Calculated properties

Calculations on a neutral indium monovacancy (site 1 of 6) in GaIn₆As₇ (space group P1, triclinic) (28-atom cell, from the pure elements) with PET-OMAD-S (machine-learned potential) yield an energy of formation of 3.07 eV.
With DFT-PBEsol, we obtain for a neutral Nb vacancy in TiNbB4 (space group P-3m1) (54-atom cell, from the pure elements) an energy of formation of 2.82 eV.
With PET-OMat-S+D3(BJ) (machine-learned potential), we obtain for a neutral magnesium monovacancy (next to 1 Se and 3 Te) in Mg₃SSeTe (space group P3m1, trigonal) (54-atom cell, from the pure elements) an energy of formation of 2.88 eV.
Calculations on a neutral niobium monovacancy in ordered Ta₀.₅Nb₀.₅Ru₃ (space group P4/mmm, tetragonal) (32-atom cell, from the pure elements) with PET-MAD-S 1.6 (machine-learned potential) yield an energy of formation of 4.33 eV.
With LAK, we obtain for neutral aluminum on the rhodium site in Al₂RhLi (space group Fm3̄m, cubic) (32-atom cell, from the pure elements) (remark: doubtful: it includes the strain energy of another functional's geometry) an energy of formation of 2.10 eV.
Calculations on a neutral Mn-on-Co antisite (next to 2 Fe, 2 Mn and 4 Si) in MnFe2Co6Si3 (space group I4/mmm) (24-atom cell, from the pure elements) with DFT-PBE yield an energy of formation of 0.20 eV.
With DFT-PBEsol, we obtain for a neutral indium monovacancy (site 1 of 3) in ordered In₁.₅Al₀.₅O₃ (space group R3, rhombohedral) (40-atom cell, from the pure elements) an energy of formation of 8.40 eV.
With DFT (LDA), we obtain for neutral sodium on the tungsten site in spinel WNa₂O₄ (56-atom cell, from the pure elements) (remark: doubtful: it includes the strain energy of another functional's geometry) an energy of formation of 15.95 eV.
With SevenNet-0 (machine-learned potential), we obtain for a neutral oxygen monovacancy (next to 2 Ti) in TiNbSr₂O₆ (space group P4/mmm, tetragonal) (30-atom cell, from the pure elements) an energy of formation of 5.30 eV.
With AM05, we obtain for neutral aluminum on the phosphorus site in wurtzite AlP (space group P6₃mc, hexagonal) (36-atom cell, Al-rich) (remark: doubtful: it includes the strain energy of another functional's geometry) an energy of formation of 3.38 eV.
With DFT (LDA), we obtain for neutral bromine on the chlorine site in ordered CuCl₀.₅Br₀.₅ (space group P2₁3, cubic) (32-atom cell, from the pure elements) an energy of formation of 0.21 eV.
Calculations on a neutral germanium monovacancy (site 2 of 3) in SnGe₃Si₈ (space group P3m1, trigonal) (36-atom cell, from the pure elements) with PW91 (remark: doubtful: it includes the strain energy of another functional's geometry) yield an energy of formation of 2.80 eV.
Calculations on a neutral Si vacancy in stishovite (SiO2) (space group P42/mnm) (24-atom cell, Si-rich) with PET-OMat-S (machine-learned potential) yield an energy of formation of 13.65 eV.
With DFT-r2SCAN, we obtain for neutral molybdenum on the niobium site (site 2 of 2) in PtIrMo₄Nb₂ (space group Pm, monoclinic) (32-atom cell, from the pure elements) an energy of formation of 0.55 eV.
Calculations on a neutral sulfur monovacancy in ordered MoS₀.₅Te₁.₅ (space group P3m1, trigonal) (24-atom cell, from the pure elements) with DFT-PBEsol (remark: doubtful: it includes the strain energy of another functional's geometry) yield an energy of formation of 3.48 eV.
Calculations on a neutral sodium monovacancy in ordered Cs₀.₅Na₀.₅HO (space group Pm, monoclinic) (48-atom cell, from the pure elements) with DFT-PBEsol (remark: doubtful: it includes the strain energy of another functional's geometry) yield an energy of formation of 3.02 eV.